{"formula": "Rh3Pt", "sg": "I4/mmm", "case": "neutral vacancy on the Rh sublattice (site 1 of 2), Pt-rich case, periodic cell with 32 atoms", "xc": "r2SCAN", "formation energy [eV]": 1.7}
{"formula": "ordered Sn0.2Si0.8", "sg": "Imma", "case": "neutral vacancy on the Si sublattice (site 4 of 4), Si-rich case, periodic cell with 50 atoms", "xc": "MACE-MPA-0 (machine-learned potential)", "formation energy [eV]": 1.3}
{"formula": "InAl2As2Sb", "sg": "P3m1", "case": "neutral Sb vacancy (next to 4 In), 48-atom cell, from the pure elements", "xc": "SCAN+rVV10", "remark": "doubtful: it includes the strain energy of another functional's geometry", "formation energy [eV]": 0.6}
{"formula": "Ga7P4AsSb2", "sg": "Cm", "case": "neutral vacancy on the Ga sublattice (site 2 of 7), 28-site supercell, all Δμ = 0 relative to the elemental phases", "xc": "BLYP", "remark": "doubtful: it includes the strain energy of another functional's geometry", "formation energy [eV]": 2.8}
{"formula": "RhPtAl2", "sg": "Cmmm", "case": "neutral Rh-on-Pt antisite, 32-atom cell, from the pure elements", "xc": "LAK", "remark": "doubtful: it includes the strain energy of another functional's geometry", "formation energy [eV]": -0.3}
{"formula": "TiTa3Mo4", "sg": "P4/mmm", "case": "neutral Mo-on-Ti antisite defect, 32-site supercell, all Δμ = 0 relative to the elemental phases", "xc": "HSE06", "remark": "doubtful: it includes the strain energy of another functional's geometry", "formation energy [eV]": -0.5}
{"formula": "LiUBO5", "sg": "P21/c", "case": "neutral vacancy on the O sublattice (site 2 of 5), 32-site supercell, all Δμ = 0 relative to the elemental phases", "xc": "PBEsol", "formation energy [eV]": 4.6}
{"formula": "Zr3IrN", "sg": "Cmcm", "case": "neutral Zr-on-Ir antisite defect, 30-site supercell, all Δμ = 0 relative to the elemental phases", "xc": "r2SCAN+SOC", "remark": "doubtful: it includes the strain energy of another functional's geometry", "formation energy [eV]": 3.2}
{"formula": "KCuTe", "sg": "P-6m2", "case": "neutral vacancy on the Cu sublattice, 24-site supercell, all Δμ = 0 relative to the elemental phases", "xc": "PET-OMat-S (machine-learned potential)", "formation energy [eV]": -0.2}
{"formula": "Cr2NiB2", "sg": "P4/mbm", "case": "neutral Cr-on-Ni antisite defect, 40-site supercell, all Δμ = 0 relative to the elemental phases", "xc": "HSE06", "remark": "doubtful: it includes the strain energy of another functional's geometry", "formation energy [eV]": 0.1}
{"formula": "La5GeSe4", "sg": "I4/m", "case": "neutral La vacancy (next to 2 Ge and 4 Se), 30-atom cell, from the pure elements", "xc": "HSE06", "remark": "doubtful: it includes the strain energy of another functional's geometry", "formation energy [eV]": 3.4}
{"formula": "TiRhCu", "sg": "I4mm", "case": "neutral O at an interstitial site, 27-site supercell, all Δμ = 0 relative to the elemental phases", "xc": "HSE06", "remark": "doubtful: it includes the strain energy of another functional's geometry", "formation energy [eV]": -0.9}
{"formula": "Ba2TaRuO6", "sg": "P4/mmm", "case": "neutral C at an interstitial site, 30-site supercell, all Δμ = 0 relative to the elemental phases", "xc": "PBEsol", "formation energy [eV]": 3.2}
{"formula": "ordered YTe0.5Se0.5", "sg": "P4mm", "case": "neutral vacancy on the Y sublattice (next to 4 Se and 2 Te), 32-site supercell, all Δμ = 0 relative to the elemental phases", "xc": "r2SCAN", "formation energy [eV]": 1.1}
{"formula": "ordered In0.625Ga0.375As", "sg": "P3m1", "case": "neutral Ga-on-In antisite defect (site 3 of 3), 32-site supercell, all Δμ = 0 relative to the elemental phases", "xc": "LDA", "remark": "doubtful: it includes the strain energy of another functional's geometry", "formation energy [eV]": -0.1}
{"formula": "ordered InP0.6As0.2Sb0.2", "sg": "Cm", "case": "neutral vacancy on the P sublattice (site 3 of 3), 30-site supercell, all Δμ = 0 relative to the elemental phases", "xc": "r2SCAN+D4", "remark": "doubtful: it includes the strain energy of another functional's geometry", "formation energy [eV]": 2.9}
{"formula": "6R-CaSi2", "sg": "R-3m", "case": "neutral vacancy on the Ca sublattice, Si-rich case, periodic cell with 24 atoms", "xc": "PBEsol", "formation energy [eV]": 1.5}
{"formula": "MgZn5S3Te3", "sg": "P3m1", "case": "neutral S vacancy (site 1 of 3), 36-atom cell, from the pure elements", "xc": "PBEsol", "formation energy [eV]": 3.5}
{"formula": "Ca2TiRh4As3", "sg": "P-4m2", "case": "neutral Rh interstitial, 30-atom cell, from the pure elements", "xc": "optB88-vdW", "remark": "doubtful: it includes the strain energy of another functional's geometry", "formation energy [eV]": 1.5}
{"formula": "Sc4RuAg", "sg": "P4/mmm", "case": "neutral Ag vacancy, 24-atom cell, from the pure elements", "xc": "r2SCAN", "formation energy [eV]": 1.4}
{"formula": "La3YO6", "sg": "P-6m2", "case": "neutral Y-on-La antisite defect (site 2 of 3), 30-site supercell, all Δμ = 0 relative to the elemental phases", "xc": "r2SCAN+D3(BJ)", "remark": "doubtful: it includes the strain energy of another functional's geometry", "formation energy [eV]": -0.1}
{"formula": "Ga4AsSb3", "sg": "Cm", "case": "neutral Ga vacancy (site 3 of 6), 32-atom cell, from the pure elements", "xc": "LDA", "remark": "doubtful: it includes the strain energy of another functional's geometry", "formation energy [eV]": 2.3}
{"formula": "Ba2Sn2Sb3", "sg": "P-1", "case": "neutral vacancy on the Sb sublattice (site 2 of 3), 28-site supercell, all Δμ = 0 relative to the elemental phases", "xc": "HSE06", "remark": "doubtful: it includes the strain energy of another functional's geometry", "formation energy [eV]": 0.3}
{"formula": "La3N2S", "sg": "P-3m1", "case": "neutral C at an interstitial site, 24-site supercell, all Δμ = 0 relative to the elemental phases", "xc": "LDA", "remark": "doubtful: it includes the strain energy of another functional's geometry", "formation energy [eV]": 1.1}